DFT results

Crystal; Space group; System; Method; Volume [Å³/atom]
Y2C3; I-43d; +1.6% uniaxial strain along [001]; DFT-r2SCAN; 14.1